compound; theory; O coverage [ML]
O adsorbed on monolayer Pt on Ru(0001) after exposure to 3 L of O2 at 400 K; kinetic Monte Carlo on the mean of r2SCAN and BEEF-vdW; 0.00
O-covered Rh(111) prepared by dosing 1000 L of O2 at 250 K; kinetic Monte Carlo on r2SCAN (VASP, hop ceiling: 8); 0.49
O adsorbed on monolayer Rh on Pt(111) after exposure to 300 L of O2 at 600 K; kinetic Monte Carlo on r2SCAN (VASP); 0.69
O adsorbed on monolayer Rh on Ir(111) after exposure to 1000 L of O2 at 250 K; kinetic Monte Carlo on the mean of r2SCAN and BEEF-vdW; 0.51
oxygen on Mo(110), after 1000 L of O2 at 250 K; kinetic Monte Carlo on the mean of r2SCAN and BEEF-vdW; 1